{"compound": "RbAlPH", "space_group": "P6_3mc", "method": "WC", "theoretical smallest valence-to-conduction band gap at the same k-point [eV]": 2.528}
{"compound": "CdZn7S7Se", "space_group": "P3m1", "system": "neutral S monovacancy (VS) (site 4 of 7), 48-atom cell, chemical potentials of the pure elements", "method": "DFT (PBEsol)", "formation energy E_f [eV]": 3.86}
{"compound": "MnCo2Ga8", "space_group": "Cmmm", "method": "r2SCAN meta-GGA", "net magnetic moment μ [Bohr magnetons per atom]": 0.24}
{"compound": "AgTl2CrCl6", "space_group": "C2/m", "method": "r2SCAN meta-GGA", "net magnetic moment μ [Bohr magnetons per atom]": 0.30}
{"compound": "Ba2MnO3", "space_group": "C2/c", "system": "Rb atom occupying a Ba lattice site (RbBa) (site 2 of 2), 1 of 8 replaced", "method": "r²SCAN+rVV10", "remark": "not the ground state; doubtful: it includes the strain energy of another functional's geometry", "ΔE_sub [eV]": 1.96}
{"compound": "Cu2ZnSnSe3Te", "space_group": "Cm", "system": "Mg atom occupying a Zn lattice site (MgZn), 1 of 4 replaced", "method": "HSE06 hybrid DFT", "average DOS within approximately ±0.4 eV of the Fermi level [states/eV per atom]": 0.017}
{"compound": "La6PtSe5", "space_group": "C2/m", "method": "r²SCAN+rVV10", "average DOS within approximately ±0.4 eV of the Fermi level [states/eV per atom]": 0.587}
{"compound": "Ta10Nb", "space_group": "C2/m", "system": "(001) surface plane, 21.3 Å thin film", "method": "rev-vdW-DF2", "theoretical energy band gap [eV]": 0.00}
{"compound": "FeCoPt2", "space_group": "Cm", "system": "(010) surface plane, 4.0 Å thin film", "method": "DFT (PBEsol)", "mean distance to the closest neighbouring atom [Å]": 2.431, "distance between the top and bottom atomic planes of the slab [Å]": 2.659, "minimum interatomic distance [Å]": 2.235}
{"compound": "MgCu2Se2", "space_group": "R-3m", "method": "HSEsol", "electron band mass [m0]": 0.11}
{"compound": "MnFeCo2", "space_group": "I-4m2", "system": "Ni atom occupying a Co lattice site (NiCo) (site 2 of 2), Ni doping level: 6.25%", "method": "HSE06 hybrid DFT", "remark": "doubtful: the cell isn't fully relaxed", "average DOS within approximately ±0.4 eV of the Fermi level [states/eV per atom]": 0.269, "spin polarisation near the Fermi level [%]": -10.94, "total magnetic moment per cell [μB]": 88.84, "maximum atom-resolved spin moment [μB]": 4.118}
{"compound": "LiSr3Be3B3O9F4", "space_group": "R3m", "system": "S atom occupying a F lattice site (SF) (3-fold site), 1 of 8 replaced", "method": "MS2", "total magnetic moment per cell [μB]": 1, "maximum atom-resolved spin moment [μB]": 0.396}
{"compound": "Ti5Pt4NiGe5", "space_group": "Cm", "system": "neutral O interstitial, 45-atom cell, from the pure elements", "method": "r²SCAN+rVV10", "formation energy E_f [eV]": -0.62}
{"compound": "ZrIn2Ga", "space_group": "P4/mmm", "system": "Ta substituting for Zr, 1 in 8", "method": "AM05", "average DOS within approximately ±0.4 eV of the Fermi level [states/eV per atom]": 0.436}
{"compound": "Ba8Pt5", "space_group": "Amm2", "system": "neutral Ba monovacancy (VBa) (4-fold site), supercell of 26 atoms", "method": "DFT (PBEsol)", "average DOS within approximately ±0.4 eV of the Fermi level [states/eV per atom]": 0.597}
{"compound": "Cu4Ge2SeS5", "space_group": "P1", "method": "DFT-LDA", "remark": "doubtful: it includes the strain energy of another functional's geometry", "ΔE_f [eV/atom]": -0.39}
{"compound": "UPb2TeO8", "space_group": "P2_1/c", "method": "DFT (PBEsol)", "ΔE_f [eV/atom]": -1.83}
{"compound": "Ga5N2P2As", "space_group": "Imm2", "system": "C atom occupying a N lattice site (CN) (site 2 of 2), 1 of 10 replaced", "method": "r2SCAN meta-GGA", "cell length a [Å]": 3.634, "b lattice parameter [Å]": 3.617, "cell parameter along the c axis [Å]": 25.36, "average distance from the dopant site to its 4 nearest neighbors [Å]": 2.028, "ΔV_atom/V_atom [%]": 0.300}
{"compound": "Li5CuO4", "space_group": "C2/m", "method": "HSE06 hybrid DFT", "mean atomic volume [A^3/atom]": 9.4}
{"compound": "CsAc2F7", "space_group": "Cmmm", "method": "DFT (PBEsol)", "theoretical energy band gap [eV]": 5.81}
{"compound": "Cu3SbS4", "space_group": "Pmn21", "method": "OFR2", "average DOS within approximately ±0.4 eV of the Fermi level [states/eV per atom]": 0.263}
{"compound": "W3Mo2S10", "system": "neutral W on the Mo site (WMo) (site 1 of 2) in a sheet, 30-atom cell, chemical potentials of the pure elements", "method": "r2SCAN meta-GGA", "formation energy E_f [eV]": 0.22}
{"compound": "CdHg3Se4", "space_group": "I-42m", "method": "DFT (PBEsol)", "G_VRH [GPa]": 14.54, "E_Hill [GPa]": 39.89, "elastic constant C11 [GPa]": 61.97, "elastic constant C12 [GPa]": 46.47, "elastic constant C13 [GPa]": 46.51, "elastic constant C33 [GPa]": 62.04}
{"compound": "SnZrO3", "space_group": "R-3", "system": "sheet, 2L", "method": "DFT-LDA", "electron band mass [m0]": 1.37}